First-principles data

Compound, Case, Method, Remark, Undoped-host L-valley offset EL − Ec [eV], Doping-induced change in the conduction valley offset EL − Ec [eV]
bulk ZnTe (F-43m) in which 1.56% of the tellurium sites are occupied by iodine (impurity density 2.8×10²⁰ cm⁻³), "periodic array of neutral dopants, at the undoped r2SCAN+rVV10 lattice, no spin-orbit coupling", TASK on r²SCAN geometries, not checked against measurements, 0.262, 0.007